{"compound": "the gas-phase dissociation SiH2ClI → SiH2I + Cl", "method": "ωB97M-V//ωB97X-D3(BJ)", "remark": "not checked against measurements", "BDE at 0 K [eV]": 4.64}
{"compound": "amorphous Ga-Zn oxide (Ga:Zn = 1:1)", "system": "O vacancy holding one H (charge 0; as H on metal; the missing O was bonded to 2 Ga and 2 Zn; nearest metals Ga at 1.8 Å, Ga at 1.8 Å, Zn at 2.3 Å, Zn at 2.3 Å and Zn at 3.5 Å)", "method": "hybrid DFT (HSE06)", "remark": "not checked against measurements; a learned potential made the glass", "energy of charge state q minus the mean energy of states q−1 and q+1 (q is never stable when positive) [eV]": 0.68}
{"compound": "monoclinic hafnium(IV) oxide", "space_group": "P21/c, No. 14", "system": "As_O, oxygen site having 3 hafnium neighbours, mean distance 2.08 Å, excess of spin-up over spin-down worth 0 μB at charge +3 and 1 μB at charge +2, charge +3 relaxed to a metastable form", "method": "HISS", "remark": "it has rearranged away from the named sites; one charge is never the lowest (negative U); such values missed their lab check", "emission linewidth at 0 K for electron capture by the +3 charge state [eV]": 0.45}
{"compound": "corundum (aluminum(III) oxide)", "system": "Ru_Al, spin state with total moment 1 μB for defect charge 0 and 0 μB for defect charge -1", "method": "HISS", "mass-weighted structural difference ΔQ = (Σ mi ΔR_i²)^½ between charge states 0 and -1 [amu^½ Å]": 1.01, "largest atomic displacement between the 0 and -1 charge states [Å]": 0.07}
{"compound": "4H-carborundum", "system": "Ag_i, spin-polarized, total moment 1 μB at charge state +2 and 0 μB at charge state +1, not the lowest-energy structure but a metastable one at charge state +1", "method": "hybrid DFT (HSE06)", "remark": "from an extrapolated curve; such barriers missed their lab check, and real ones can be far lower", "classical hole capture barrier at charge +1 from the configuration coordinate diagram [eV]": 0.07}
{"compound": "Pca2₁ HfO2 with 6.25% Ce on the cation sites", "system": "film orientation (001), biaxial strain 0%, one Hf30Ce2O64 SQS, switching path: uniform, via Pbcm, oxygen through the cation planes", "method": "r2SCAN+rVV10", "mean anion displacement relative to the cations [Å]": 0.710, "average effective charge carried by an anion during switching [e]": -2.05}
{"compound": "a-SiO2 with an OH site density of 4.1 sites/nm²", "system": "Mo(C6H6)2 adsorbed on a full inhibitor layer of (dimethylamino)trimethylsilane (bound by SiMe3(NMe2) + H* → SiC3H9* + C2H7N; 2.8 per nm²), less one molecule per cell,, 1.45 nm² surface unit cell, gas-phase pressure of 10 Pa", "method": "transition-state theory on rev-vdW-DF2//r2SCAN+rVV10", "remark": "not checked against measurements; a structure isn't fully relaxed; one patch of a glass that a learned potential made; the slab has a lower form; with estimated vibrations", "log10 of the fractional coverage of physisorbed or chemisorbed intact molecules in equilibrium with the gas at 250 °C, not counting reactions": -7.2}
{"compound": "gas-phase reaction Mo(OiPr)6 + NH3 → Mo(NH2)(OiPr)5 + iPrOH", "method": "r2SCAN-D4//PBE0-D3(BJ)", "remark": "not checked against measurements", "reaction enthalpy at 298 K [kJ/mol]": 58.4}
{"compound": "the reaction CuO(hfac)* → Cu(hfac)* + O* on Cu(111)", "system": "hfac: hexafluoroacetylacetonate", "method": "RPBE//rev-vdW-DF2", "remark": "this method puts whole depositions too far uphill", "reaction energy E_rxn, non-interacting separate adsorbates [eV]": -0.08}
{"compound": "ZnO with dual cation substitution by Na (25%) and Ga (25%) in the layered-hexagonal (h-BN-type) phase, layers held planar", "system": "cell and ions relaxed to zero stress, single Zn24Na12Ga12O48 SQS cell", "method": "r2SCAN+rVV10", "remark": "not checked against measurements", "lattice parameter a [Å]": 3.513, "lattice parameter c [Å]": 4.351}
{"compound": "gaseous Co(SiCl3)(CO)4⁺", "system": "doublet, cation of: tetracarbonyl(trichlorosilyl)cobalt", "method": "ωB97X-D3(BJ)", "zero-point energy EZP [eV]": 1.079}
{"compound": "aluminium nitride", "system": "B_N, -2 charge state, 1 × 10²⁰ defects per cm³, excluding phonon scattering by free carriers", "method": "PBEsol (partly with r2SCAN force constants) + T-matrix and Boltzmann transport", "remark": "the same calculation in r2SCAN missed its lab check on dopants that give free carriers; the defect's scattering is probably a little low; the change in the bonds probably reaches beyond the atoms calculated", "lattice thermal conductivity perpendicular to the c axis at 300 K [W/(m·K)]": 166, "κph(300 K) along c [W/(m·K)]": 154}
{"compound": "one Ni atom on a substrate-free InSe single layer with an isolated Se vacancy in the uppermost Se plane", "system": "adsorption from the upper side, 63 sheet atoms per supercell", "method": "HSE06+rVV10 on r2SCAN+rVV10 geometries", "energy of the highest occupied state referenced to the atom-side vacuum level [eV]": -6.07, "LUMO energy relative to the vacuum level on the atom's side [eV]": -4.25}
{"compound": "hydroxylated m-ZrO2(-111) at a bridging OH coverage of 4.5 nm⁻²", "system": "N atom (in C6H18N3Zr; bonded to 2 C and Zr) of the adsorbed product of the step O-H* + Zr(NMe2)4 → O-Zr(NMe2)3* + HNMe2, 0.75 nm⁻² coverage", "method": "r2SCAN ΔSCF on r2SCAN+rVV10 geometries", "remark": "not checked against measurements; the product may have lower forms", "N 1s binding energy shift with respect to N bound to 2 C and one Zr in gas-phase TDMAZr [eV]": -0.58, "N 1s initial-state CLS (vs. N bonded to 2 C and Zr in gas-phase TDMAZr) [eV]": 0.30, "final-state (screening) part of the N 1s shift (relative to N bonded to 2 C and Zr in gaseous Zr(NMe2)4) [eV]": -0.88}
{"compound": "a-TiO2 with an OH site density of 4.1 sites/nm²", "system": "reaction O-H* + MoO2Cl2 → O-MoO2Cl* + HCl at a full inhibitor layer of acetic acid (bound by AcOH + OH* → C2H3O2* + H2O; 4.1 per nm²), less one molecule per cell,, surface cell area 1.46 nm²", "method": "r2SCAN+rVV10", "remark": "not checked against measurements; one patch of a glass that a learned potential made", "ΔE‡ relative to the separated reactants [eV]": -0.25, "transition-state energy relative to the adsorbed state [eV]": 0.75, "increase in TS energy caused by the inhibitor, relative to the uninhibited surface, each at its best site [eV]": 0.62, "reaction energy with the products still adsorbed, referenced to the separated reactants [eV]": -0.69, "reaction energy from the separated reactants to the separated products [eV]": -0.39}
{"compound": "wurtzite-type Al0.67Sc0.33N substituted with zinc on 6.25% of the cation sites and compensating nitrogen vacancies on 2.08% of the nitrogen sites", "system": "cell and ions relaxed to zero stress, single Al29Sc16Zn3N47 SQS cell", "method": "hybrid DFT (HSE06)", "remark": "this method missed its lab check", "calculated band gap Eg (counting any defect levels) [eV]": 2.65}
{"compound": "magnesium-doped tetragonal Hf0.5Zr0.5O2 (space group P42/nmc) with Mg on 3.12% of its cation sites and compensating vacancies on 1.56% of its O sites", "system": "on a (111) polar-phase template at -1% epitaxial strain, in its own energetically favored orientation, one Zr16Hf15MgO63 quasirandom configuration", "method": "r2SCAN+rVV10", "remark": "the tetragonal cell is distorted, and is tetragonal only on average", "mean Bader charge on Mg atoms [e]": 1.77, "mean Bader charge on Hf atoms [e]": 2.73, "mean Bader charge on Zr atoms [e]": 2.70, "mean Bader charge on O atoms [e]": -1.36}
{"compound": "titanium disilicide", "space_group": "Fddd, No. 70", "system": "N_i, ground-state configuration, N adjacent to 2 Si and 1 Ti, for NH3 reacting to give dissolved N and free H2", "method": "r2SCAN+rVV10 on rescaled r2SCAN geometries", "remark": "not checked against measurements", "E_sol (no ZPE) [eV]": 1.47, "E_sol incl. r2SCAN ZPE [eV]": 1.06}
{"compound": "Sc occupying Al sites at the coincidence-lattice interface of Al3Sc(111) against N-terminated TiN(111)", "system": "antisite areal density 1/0.87 nm⁻², 1:4 coincidence-site supercell, twisted by 0°, with -3.4% and -3.4% strain on TiN", "method": "DFT (r2SCAN)", "remark": "this method missed its lab check; an idealized interface, with no sites tried inside the TiN; the conductor would break within itself first", "antisite-induced change in W_sep per atom, Rice–Wang thermodynamic model, antisite on the Al3Sc fracture surface (negative if embrittling) [eV]": 1.02, "change in work of separation normalized by interface area, antisite atom on the Al3Sc fracture surface [J/m²]": 0.19}
{"compound": "gaseous Mo(CO)5(PF3)⁻", "system": "doublet, anion of: pentacarbonyl(trifluorophosphine)molybdenum", "method": "ωB97X-D3(BJ)", "zero-point energy EZP [eV]": 1.350}
{"compound": "free pair of neutral lithium and scandium atoms", "system": "lowest electronic state obtained, classical binary collision, repulsive part of the potential only, energy in the centre-of-mass frame", "method": "scalar-relativistic LDA", "remark": "not checked against measurements", "momentum transfer cross-section σmt at a collision energy of 100 eV [Å²]": 1.62, "momentum transfer cross-section σmt at a collision energy of 300 eV [Å²]": 0.751, "momentum transfer cross-section σmt at a collision energy of 1000 eV [Å²]": 0.291, "momentum transfer cross-section σmt at a collision energy of 3000 eV [Å²]": 0.0996}
{"compound": "elemental silicon", "system": "Sb_Si, charge +1, atom: Si with 3 Si at 2.35 Å and 1 Sb at 2.56 Å, 2.6 Å from the defect", "method": "PBEsol ΔSCF on r2SCAN geometries", "remark": "such values missed their lab check; one k-point can split like atoms by about 0.3 eV; the frozen core may make Si's shifts 10 to 20% too large", "Si 2p BE shift vs. pristine crystal [eV]": 0.55}
{"compound": "aqueous oxidation of the Si-Si bond of Si(BH3⁻)(SiH3)(OH)-SiH3 (a cluster model of silicon with boron) by HO2⁻", "system": "3 additional explicit water molecules, 1 M etchant, single-step oxidation, alternative to the lowest pathway found", "method": "r2SCAN-D4/SMD//B3LYP-D4", "remark": "this method missed its lab check; continuum solvation is poor at so high a charge", "free energy of activation ΔG_act (25 °C, max. rise from reactants or any prior minimum) [kJ/mol]": 22.9}
{"compound": "gaseous ReO2Cl2⁺", "system": "singlet, cation of: dichlorodioxorhenium", "method": "ωB97X-D3(BJ)", "central atom–ligand distance d(Re–O) [Å]": 1.653, "central atom–ligand distance d(Re–Cl) [Å]": 2.164, "θ(Cl–Re–Cl) [degrees]": 113, "bond angle ∠(Cl–Re–O) [degrees]": 109, "θ(O–Re–O) [degrees]": 107}